First-principles data

[HSE06] CaPdPtGe2 in I-4m2, neutral Ca vacancy, 25-atom cell: density of states within about 0.4 eV of the Fermi level = 0.403 states/eV per atom